Simulation summary

Formula, Symmetry, Method, Result
Zr4O7F, P-43m, r2SCAN, "spin polarisation of the current, negative for the minority spin 92 %; lowest plasma frequency of any direction 1.68 eV; highest plasma frequency of any direction 1.68 eV; resistivity times mean free path 24.3 10⁻¹⁶ Ω m²; resistivity times mean free path, along the best axis 24.3 10⁻¹⁶ Ω m²; resistivity times mean free path, along the worst axis 24.3 10⁻¹⁶ Ω m²"
Mg₂AgBi₂ intermetallic, #12, r2SCAN+rVV10, "spin polarisation of the current, negative for the minority spin 0.00 %; root-mean-square Fermi velocity 11.35 10⁵ m/s; lowest plasma frequency of any direction 1.19 eV; resistivity times mean free path 32.4 10⁻¹⁶ Ω m²; resistivity times mean free path, along the best axis 11.5 10⁻¹⁶ Ω m²; resistivity times mean free path, along the worst axis 375.7 10⁻¹⁶ Ω m²"
fluorite-type CoSi₂, -, r2SCAN, "spin polarisation of the current, negative for the minority spin 0.00 %; lowest plasma frequency of any direction 6.54 eV; highest plasma frequency of any direction 6.54 eV; resistivity times mean free path 9.3 10⁻¹⁶ Ω m²; resistivity times mean free path, along the best axis 9.3 10⁻¹⁶ Ω m²; resistivity times mean free path, along the worst axis 9.3 10⁻¹⁶ Ω m²"
palladium silver hydride PdAg₃H, #123, r2SCAN, "spin polarisation of the current, negative for the minority spin 0.00 %; lowest plasma frequency of any direction 6.73 eV; highest plasma frequency of any direction 7.08 eV; resistivity times mean free path 11.6 10⁻¹⁶ Ω m²; resistivity times mean free path, along the best axis 11.3 10⁻¹⁶ Ω m²; resistivity times mean free path, along the worst axis 12.3 10⁻¹⁶ Ω m²"
indium bromide In₃Br₄, #221, r2SCAN+rVV10, "spin polarisation of the current, negative for the minority spin 0.00 %; root-mean-square Fermi velocity 6.22 10⁵ m/s; lowest plasma frequency of any direction 3.31 eV; resistivity times mean free path 28.4 10⁻¹⁶ Ω m²; resistivity times mean free path, along the best axis 28.4 10⁻¹⁶ Ω m²; resistivity times mean free path, along the worst axis 28.4 10⁻¹⁶ Ω m²"
AsGa₂Ge₂, #141, r2SCAN, "spin polarisation of the current, negative for the minority spin 0.00 %; lowest plasma frequency of any direction 2.12 eV; highest plasma frequency of any direction 3.96 eV; resistivity times mean free path 26.1 10⁻¹⁶ Ω m²; resistivity times mean free path, along the best axis 21.1 10⁻¹⁶ Ω m²; resistivity times mean free path, along the worst axis 49.3 10⁻¹⁶ Ω m²"
LaCu₂Ga₈ intermetallic, #139, r2SCAN, "spin polarisation of the current, negative for the minority spin 0.00 %; lowest plasma frequency of any direction 4.05 eV; highest plasma frequency of any direction 5.48 eV; resistivity times mean free path 17.3 10⁻¹⁶ Ω m²; resistivity times mean free path, along the best axis 15.4 10⁻¹⁶ Ω m²; resistivity times mean free path, along the worst axis 23.4 10⁻¹⁶ Ω m²"
In₂Sn intermetallic, #164, r2SCAN+rVV10, "spin polarisation of the current, negative for the minority spin 0.00 %; root-mean-square Fermi velocity 14.70 10⁵ m/s; lowest plasma frequency of any direction 9.74 eV; resistivity times mean free path 7.3 10⁻¹⁶ Ω m²; resistivity times mean free path, along the best axis 7.0 10⁻¹⁶ Ω m²; resistivity times mean free path, along the worst axis 7.9 10⁻¹⁶ Ω m²"
cobalt titanium telluride CoTiTe, #216, r2SCAN, "spin polarisation of the current, negative for the minority spin 26 %; lowest plasma frequency of any direction 2.84 eV; highest plasma frequency of any direction 2.84 eV; resistivity times mean free path 13.7 10⁻¹⁶ Ω m²; resistivity times mean free path, along the best axis 13.7 10⁻¹⁶ Ω m²; resistivity times mean free path, along the worst axis 13.7 10⁻¹⁶ Ω m²"
YRu₂ intermetallic, #227, r2SCAN, "spin polarisation of the current, negative for the minority spin -28 %; lowest plasma frequency of any direction 3.88 eV; highest plasma frequency of any direction 3.88 eV; resistivity times mean free path 12.8 10⁻¹⁶ Ω m²; resistivity times mean free path, along the best axis 12.8 10⁻¹⁶ Ω m²; resistivity times mean free path, along the worst axis 12.8 10⁻¹⁶ Ω m²"
TiP-type HfP, #194, r2SCAN, "spin polarisation of the current, negative for the minority spin 0.00 %; lowest plasma frequency of any direction 2.49 eV; highest plasma frequency of any direction 3.65 eV; resistivity times mean free path 25.9 10⁻¹⁶ Ω m²; resistivity times mean free path, along the best axis 22.2 10⁻¹⁶ Ω m²; resistivity times mean free path, along the worst axis 39.2 10⁻¹⁶ Ω m²"
cesium palladium phosphide CsPd₂P₂, #139, r2SCAN, "spin polarisation of the current, negative for the minority spin 0.00 %; lowest plasma frequency of any direction 1.00 eV; highest plasma frequency of any direction 5.78 eV; resistivity times mean free path 15.4 10⁻¹⁶ Ω m²; resistivity times mean free path, along the best axis 10.5 10⁻¹⁶ Ω m²; resistivity times mean free path, along the worst axis 325.4 10⁻¹⁶ Ω m²"
V₂RhIr intermetallic, #38, r2SCAN, "spin polarisation of the current, negative for the minority spin 0.00 %; lowest plasma frequency of any direction 2.88 eV; highest plasma frequency of any direction 4.19 eV; resistivity times mean free path 17.8 10⁻¹⁶ Ω m²; resistivity times mean free path, along the best axis 11.9 10⁻¹⁶ Ω m²; resistivity times mean free path, along the worst axis 23.9 10⁻¹⁶ Ω m²"
SrHgZn₄ intermetallic, #187, r2SCAN, "spin polarisation of the current, negative for the minority spin 0.00 %; lowest plasma frequency of any direction 5.24 eV; highest plasma frequency of any direction 6.43 eV; resistivity times mean free path 13.7 10⁻¹⁶ Ω m²; resistivity times mean free path, along the best axis 11.8 10⁻¹⁶ Ω m²; resistivity times mean free path, along the worst axis 14.9 10⁻¹⁶ Ω m²"
Na2ZnGa3F12, P-1, r2SCAN, "spin polarisation of the current, negative for the minority spin 0.00 %; lowest plasma frequency of any direction 2.69 eV; highest plasma frequency of any direction 2.84 eV; resistivity times mean free path 47.7 10⁻¹⁶ Ω m²; resistivity times mean free path, along the best axis 46.3 10⁻¹⁶ Ω m²; resistivity times mean free path, along the worst axis 49.0 10⁻¹⁶ Ω m²"
magnesium aluminum boride MgAlB₄, #65, r2SCAN, "spin polarisation of the current, negative for the minority spin 0.00 %; lowest plasma frequency of any direction 3.19 eV; highest plasma frequency of any direction 7.57 eV; resistivity times mean free path 20.1 10⁻¹⁶ Ω m²; resistivity times mean free path, along the best axis 10.2 10⁻¹⁶ Ω m²; resistivity times mean free path, along the worst axis 54.1 10⁻¹⁶ Ω m²"